DFT results

| crystal | system | functional | remark | result |
|---|---|---|---|---|
| SiO2 (amorphous, ordinary density, from bond switching) | one H2 molecule, at the transition state in the bottleneck of one simulation cell, centered 2.37 Å from the nearest atom of the unperturbed glass, shortest contact H···O 2.23 Å | r2SCAN+rVV10 | the glass is a bond-switching model; what the saddle joins is unconfirmed | Bader charge of the molecule 0.00 e; bond length in the molecule 0.741 Å; largest displacement of an atom of the glass 0.10 Å; strain energy of the glass 0.04 eV |
| amorphous porous organosilicate (SiCOH) with a 2:3 molar ratio of methyl groups to silicon (Si27C18O45H54 structural model) | one H2O molecule, at the saddle point for passage through one cell's bottleneck, whose centre lies 2.62 Å from the closest atom of the undistorted glass network, closest approach 2.50 Å between H and H | r2SCAN+rVV10 | the glass is a bond-switching model; one of the path's saddles is unconfirmed, so the barrier may be too low | Bader charge of the molecule 0.00 e; longest bond length in the molecule 0.967 Å; largest displacement of an atom of the glass 0.21 Å; strain energy of the glass 0.01 eV |